At the DD-PBE0 on HSE06 geometries level, Ga on N's site in wurtzite GaN (P63mc) (charge 0, spin 1, about C3v symmetry, nucleus: Ga with 4 Ga at 2.22 to 2.31 Å, part of the defect and with the most spin) shows a ⁶⁹Ga quadrupolar coupling constant CQ of -85.2 MHz and an integrated spin magnetization in the atom's Voronoi volume of 0.676 electrons.